DFT results

PBEsol gives Ir/Cu(111) (single adatom, 3% biaxial tensile strain) (remark: not checked against measurements; functionals disagree on its spin) an adatom migration barrier for hopping in the most favourable direction of 0.090 eV.

PBEsol predicts that an isolated Mo adatom on a pseudomorphic Cu monolayer on Ru(0001) (remark: not checked against measurements; a lower route may have been missed; the adatom is metastable, as it's lower once it enters or rearranges the surface; it may sink or react before it hops; it's partly embedded in the top layer; the added element's arrangement is assumed) has an adatom migration barrier for hopping in the most favourable direction of 1.290 eV.

r²SCAN+rVV10 gives a Co monomer on bare AlN(10-10) (remark: this method missed its lab check on barriers; functionals disagree on its spin) an adatom migration barrier for hopping in the most favourable direction of 0.342 eV and an activation energy for surface diffusion by hopping, second-lowest-barrier direction of 1.262 eV.

r²SCAN+rVV10 gives a single Ru adatom on W(110) with Pd in a quarter of its top layer (remark: not checked against measurements; a lower route may have been missed; a lower site may have been missed; the added element's arrangement is assumed) an adatom migration barrier for hopping in the most favourable direction of 1.488 eV and an exchange diffusion barrier with a surface atom of 1.525 eV.

RPBE predicts that a single Rh adatom on Mo(100) (remark: the same calculation in r2SCAN+rVV10 missed its lab check on barriers) has an adatom migration barrier for hopping in the most favourable direction of 0.758 eV and an activation energy for surface diffusion by hopping, second-lowest-barrier direction of 0.819 eV.

PBEsol predicts that a single Cu atom adsorbed on a pseudomorphic Rh bilayer on Ir(111) (remark: not checked against measurements; the added element's arrangement is assumed) has an adatom migration barrier for hopping in the most favourable direction of 0.120 eV.

RPBE predicts that a single Ta adatom on bare θ-TaN(0001), ending in Ta (remark: the same calculation in r2SCAN+rVV10 missed its lab check on barriers) has an adatom migration barrier for hopping in the most favourable direction of 0.186 eV.

RPBE gives a single Mo adatom on Ta(110) with In in a quarter of its top layer (remark: not checked against measurements; the added element's arrangement is assumed) an adatom migration barrier for hopping in the most favourable direction of 1.575 eV and an exchange diffusion barrier with a surface atom of 0.807 eV.

RPBE gives a single Ru adatom on Os(0001) (remark: the same calculation in r2SCAN+rVV10 missed its lab check on barriers; functionals disagree on its spin) an adatom migration barrier for hopping in the most favourable direction of 0.582 eV.

r²SCAN+rVV10 predicts that a Hf adatom on Ni(111) (remark: this method missed its lab check on barriers) has an adatom migration barrier for hopping in the most favourable direction of 0.120 eV.

PBEsol predicts that Os_1 on monolayer MoS2 (remark: the same calculation in r2SCAN+rVV10 missed its lab check on barriers) has an adatom migration barrier for hopping in the most favourable direction of 1.591 eV.

rev-vdW-DF2 gives a Mo monomer on bare MgO(100) (remark: the same calculation in r2SCAN+rVV10 missed its lab check on barriers) an adatom migration barrier for hopping in the most favourable direction of 0.141 eV.

r²SCAN+rVV10 gives a B monomer on bare TiN(100) (remark: this method missed its lab check on barriers) an adatom migration barrier for hopping in the most favourable direction of 1.302 eV.

RPBE predicts that a single Ru adatom on Co(0001) with Au in a quarter of its top layer (remark: not checked against measurements; the added element's arrangement is assumed) has an adatom migration barrier for hopping in the most favourable direction of 0.882 eV and an exchange diffusion barrier with a surface atom of 1.357 eV.

RPBE gives a F adatom on Ag(111) (remark: the same calculation in r2SCAN+rVV10 missed its lab check on barriers) an adatom migration barrier for hopping in the most favourable direction of 0.093 eV.

r²SCAN+rVV10 gives a single Cu adatom on bare NiSi(010), in the setting Pnma, whose b is the shortest axis (remark: this method missed its lab check on barriers; the adatom is metastable, as it's lower once it enters or rearranges the surface; the thin slab distorts; the surface is metastable, as it has a lower form) an adatom migration barrier for hopping in the most favourable direction of 0.584 eV and an activation energy for surface diffusion by hopping, second-lowest-barrier direction of 1.357 eV.

rev-vdW-DF2 gives a single tungsten adatom on the chlorine-terminated (111) surface of silicon (one chlorine atom per top-layer atom) (remark: the same calculation in r2SCAN+rVV10 missed its lab check on barriers; assumes that the spin changes freely along the path) an adatom migration barrier for hopping in the most favourable direction of 1.977 eV.

PBEsol gives a single Co adatom on one layer of pseudomorphic Ag on Pt(111) (remark: not checked against measurements; the added element's arrangement is assumed) an adatom migration barrier for hopping in the most favourable direction of 0.071 eV.